At the PBE+D3(BJ) level, beta-titanium(III) bromide in P63/mcm, No. 193 (+3.6% biaxial strain in the (0001) plane, other dimensions held) shows an average nearest-neighbor distance of 2.565 Å, a shortest Ti–X distance (X in the first shell) of 2.565 Å and a largest Ti–ligand distance in the first coordination shell of 2.565 Å.
According to PBE, trigonal PdNiGe in P3m1, No. 156 (+1.6% biaxial strain in the (0001) plane, other dimensions held) has an average nearest-neighbor distance of 2.452 Å, a shortest Pd–X distance (X in the first shell) of 2.474 Å and a largest Pd–ligand distance in the first coordination shell of 3.263 Å.
At the r²SCAN level, trigonal Al2PAs in P3m1, No. 156 (+1.2% shear strain between [0001] and [1-100]) shows an average nearest-neighbor distance of 2.400 Å, a shortest P–X distance (X in the first shell) of 2.382 Å and a largest P–ligand distance in the first coordination shell of 2.401 Å.
According to PBEsol, monoclinic Pt3Cd3Sn2 in Pm, No. 6 (+3% uniaxial strain along [001], other dimensions held) has an average nearest-neighbor distance of 2.720 Å, a shortest Sn–X distance (X in the first shell) of 2.646 Å and a largest Sn–ligand distance in the first coordination shell of 2.975 Å.
At the PBE+D3(BJ) level, MoW3S8 in R3m (-2.25% biaxial strain in the (0001) plane, other dimensions held) shows an average nearest-neighbor distance of 2.390 Å, a shortest S–X distance (X in the first shell) of 2.388 Å and a largest S–ligand distance in the first coordination shell of 2.395 Å.
At the r²SCAN level, trigonal In5AlP4As2 in P3m1, No. 156 (-3% biaxial strain in the (0001) plane, other dimensions held) shows an average nearest-neighbor distance of 2.476 Å, a shortest Al–X distance (X in the first shell) of 2.344 Å and a largest Al–ligand distance in the first coordination shell of 2.457 Å.
According to PBE+D3(BJ), trigonal HgO (mercury monoxide) in P3221, No. 154 (+1.5% biaxial strain in the (0001) plane, other dimensions held) has an average nearest-neighbor distance of 2.067 Å, a shortest O–X distance (X in the first shell) of 2.067 Å and a largest O–ligand distance in the first coordination shell of 2.067 Å.
At the PBE level, rhombohedral Ga3B2As4Sb in R3m, No. 160 (+2% biaxial strain in the (0001) plane, other dimensions held) shows an average nearest-neighbor distance of 2.310 Å, a shortest B–X distance (X in the first shell) of 2.085 Å and a largest B–ligand distance in the first coordination shell of 2.366 Å.